trigonal indium selenide chloride [P3m1, #156]
functional: LDA
remark: doubtful: it relaxed to a cell whose proportions differ from the given one's by over 8%
electron effective mass: 0.20 electron masses